First-principles data

Compound; Symmetry; Method; net magnetic moment μ [μB/atom]
monoclinic Sr₆Lu₁₇AuO₃₂; Pm; hybrid DFT (HSE06); 0.0
monoclinic copper germanium telluride (Cu₂GeTe₃); Cc; hybrid DFT (HSE06); 0.0
UIr3Si2; P6/mmm; DFT-PBE; 0.4
CsCl-type GdAg; Pm3̄m; DFT (r2SCAN); 0.0
orthorhombic Ba₂Fe₃NiAs₄; Ibam; DFT (r2SCAN); 0.0
La2MgNi2; P4/mbm; DFT (r2SCAN); 0.0
tetragonal SrFeSi; P4/nmm; r2SCAN+rVV10; 0.0
orthorhombic divanadium phosphide (V₂P); Pmmn; DFT (r2SCAN); 0.0
hexagonal potassium osmate (K₂OsO₄); P6̄2m; DFT (r2SCAN); 0.3
cubic MnSc₂O₄; Fd3̄m; DFT-PBE; 0.0
hexagonal Li₄OsIr; P6₃/mmc; DFT (r2SCAN); 0.0
TlAg3O3; P2/c; DFT (r2SCAN); 0.0
orthorhombic Nb₃C₇; Pmmm; DFT-PBE; 0.0
orthorhombic Y₂AlSi₂; Immm; DFT (r2SCAN); 0.0
orthorhombic iron(III) oxybromide (FeOBr); Pmmn; r2SCAN+U; 0.0
Ba3Tc2O7; I4/mmm; hybrid DFT (HSE06); 0.0
Lu7Pt4Ge6; Fmmm; DFT (r2SCAN); 0.0
tetragonal RbCrCl₃; I4/mcm; r2SCAN+U+rVV10; 0.8
monoclinic Mo₂(NH₃)₃Cl₆; Cm; r2SCAN+rVV10; 0.0
orthorhombic MnPt₃O₆; Cmmm; r2SCAN+U; 0.0
orthorhombic Cs₂PdSe₄; Cmcm; r2SCAN+rVV10; 0.0
monoclinic CdCo₂Mn₃O₈; C2/m; DFT (r2SCAN); 0.4
tetragonal pentatitanium trisilicide (Ti₅Si₃); I4/mcm; DFT (r2SCAN); 0.0
LiBi2O5(OH); P1; r2SCAN+rVV10; 0.0